Simulation summary

* quartz (SiO2) (P3_221, No. 154), Cu interstitial defect, charge +2, spin 1/2, about C1 symmetry, nucleus: O with 2 Si at 1.63 to 1.67 Å, 2.4 Å from the atom with the most spin: DD-PBE0 on HSE06 geometries (remark: the sign means little, as η is near 1) quadrupole coupling eQVzz/h of ¹⁷O -4.89 MHz
* monoclinic HfO2 (P2_1/c, No. 14), substitutional Al impurity at the Hf site adjacent to a H interstitial defect, charge +1, spin 1/2, about C1 symmetry, nucleus: O with 3 Hf at 2.05 to 2.15 Å, 2.61 Å from the atom with the most spin: r²SCAN on HSE06 geometries (remark: a lower, rearranged state exists; the sign means little, as η is near 1) quadrupole coupling eQVzz/h of ¹⁷O -1.11 MHz